DFT results

DFT (LDA) run on Ca2NbN3 [Cmc21], neutral H_i, 36-atom cell, from the pure elements (remark: doubtful: it includes the strain energy of another functional's geometry) finished: energy of formation = 1.0 eV
hybrid DFT (HSE06) run on AcZn2VN4 [I-42m], neutral Zn_N, 32-atom cell, from the pure elements (remark: doubtful: it includes the strain energy of another functional's geometry) finished: energy of formation = 4.3 eV
DFT (r2SCAN) run on RuPt4Cu2Al [P4/mmm], neutral Al_Cu (next to 8 Pt and 4 Ru), 32-atom cell finished: near-Fermi-level density of states (DOS, window half-width ≈ 0.4 eV) = 0.827 states/eV per atom
hybrid DFT (HSE06) run on VRh2 [Pnma], (100) surface, 10.3 Å film finished: near-Fermi-level density of states (DOS, window half-width ≈ 0.2 eV) = 0.558 states/eV per atom
SOGGA run on TiCo2Al2 [I4mm], (100)-oriented surface, 11.2 Å film finished: magnetic moment = 0.3 μ_B/atom
DFT (PBEsol) run on ordered W0.75Mo0.25C, (100) film, about 7 Å thick ({11-20} on the underlying hexagonal axes), with Cr for the outermost Mo finished: magnetic moment = 0.0 μ_B/atom
DFT (PBEsol) run on PtAuAgZn [P4mm], Mn substituting for Pt, 1 in 8 finished: near-Fermi-level density of states (DOS, window half-width ≈ 0.4 eV) = 0.315 states/eV per atom, spin polarization near the Fermi level = -9.36 %, total spin moment m_s of the cell = 4.082 μB, largest on-site spin moment = 3.829 μB
DFT (r2SCAN) run on chalcopyrite-type ZnGeP2, Te_Ge, 1 in 8 finished: a-axis lattice constant = 5.480 Å, c = 10.90 Å, ⟨d⟩ from the doped site to its 4 NNs = 2.661 Å, ΔV_atom/V_atom = 2.803 %
DFT (LDA) run on Zr2PdSi2 [Immm] finished: near-Fermi-level density of states (DOS, window half-width ≈ 0.2 eV) = 0.660 states/eV per atom
r2SCAN+D4 run on ordered CdS0.8Se0.2 [R-3m], (11-20)-oriented surface, 3.8 Å film finished: calculated min. direct gap = 1.335 eV
DFT (LDA) run on W5MoAl2 [P-4m2] finished: near-Fermi-level density of states (DOS, window half-width ≈ 0.4 eV) = 0.405 states/eV per atom
DFT (PBEsol) run on Ca2AsH [P4/nmm] finished: average volume per atom = 19 A^3/atom
hybrid DFT (HSE06) run on trigonal K2SiH6, (11-20)-oriented surface, 10.6 Å film finished: E_vac − E_VBM = 4.4 eV
BEEF-vdW run on beta-MoB2 [R-3m], Mn substituting for Mo, 1 in 8 finished: near-Fermi-level density of states (DOS, window half-width ≈ 0.4 eV) = 0.320 states/eV per atom
v2-sregTM run on Y8Sn5Bi [I-4], neutral v_Sn (site 2 of 2), 28-atom cell finished: near-Fermi-level density of states (DOS, window half-width ≈ 0.4 eV) = 0.818 states/eV per atom
r2SCAN+rVV10 run on WMo3S4Se4 [Pmm2], neutral Se-on-Mo antisite (site 1 of 3), 24-atom cell finished: average outward movement of the atoms coordinating the defect site = 0.080 Å, maximum displacement of a host atom from its unrelaxed position = 0.124 Å
r2SCAN+D3(BJ) run on AlBAs2 [R3m], (11-20)-oriented surface, 3.7 Å film finished: calculated min. direct gap = 1.446 eV
HSEsol run on Nb2Ni [I4/mcm], (100) surface, 6.2 Å film finished: calculated energy band gap = 0.0 eV
DFT (r2SCAN) run on B4P2AsSb [R3m], (11-20)-oriented surface, 6.7 Å film finished: surface energy γ = 1.4 J m⁻²
DFT (PBEsol) run on ScFe4Si2 [P42/mnm], neutral Si vacancy, 28-atom cell finished: near-Fermi-level density of states (DOS, window half-width ≈ 0.4 eV) = 0.882 states/eV per atom, spin polarization near the Fermi level = -2.91 %, total spin moment m_s of the cell = 16.34 μB, largest on-site spin moment = 1.659 μB
DFT (PBEsol) run on MoRuNi [P21/m], (010)-oriented surface, 4.2 Å film finished: near-Fermi-level density of states (DOS, window half-width ≈ 0.2 eV) = 1.243 states/eV per atom
HISS run on CaNi2O5 [Pmmn], Pt_Ni, 1 in 8 (remark: doubtful: the cell isn't fully relaxed) finished: near-Fermi-level density of states (DOS, window half-width ≈ 0.4 eV) = 0.000 states/eV per atom, total spin moment m_s of the cell = 6 μB, largest on-site spin moment = 0.887 μB
DFT (PBEsol) run on Sr2PdAl [R3m] finished: lowest optical phonon frequency at Γ (imaginary shown as negative) = 68.85 cm^-1
DFT (PBEsol) run on Co2Ag3Cu [P3m1], (11-20) surface, 8.1 Å film finished: work function Φ = 4.3 eV
DFT (r2SCAN) run on Pt3S2Te4, sheet finished: E_vac − E_VBM = 4.9 eV
DFT (PBEsol) run on RhAs2 [P21/c] finished: a-axis lattice constant = 6.065 Å, b-axis length = 6.084 Å, c = 6.163 Å, crystallographic density D_x = 8.108 g/cm³, average distance from each atom to its closest neighbor = 2.437 Å, ∠(a, c) of the conventional cell = 114.4 deg [measured: density = 8.15 g/cm³ (arsenopyrite, 298 K)]
SevenNet-0 (machine-learned potential) run on Ti7Fe6 [R-3m] finished: K_0 = 121 GPa
DFT (PBEsol) run on Rb2PtH6 [Fm-3m], (110)-oriented surface, 11.9 Å film finished: E_vac − E_VBM = 5.5 eV
PET-MAD-S 1.6 (machine-learned potential) run on AuHf [P4/nmm] finished: formation energy = -0.6 eV/atom
optB88-vdW run on In3Ga4Ge2 [P-62m], (10-10)-oriented surface, 18.8 Å film (remark: doubtful: it includes the strain energy of another functional's geometry) finished: surface energy γ = 0.5 J m⁻²
PET-OMat-S (machine-learned potential) run on LiTaCoAl [F-43m], (110) surface, 8.3 Å film finished: surface energy γ = 2.0 J m⁻²
DFT (PBEsol) run on Au2Ag3 [R-3m], (10-11)-oriented surface, 9.9 Å film finished: work function Φ = 4.7 eV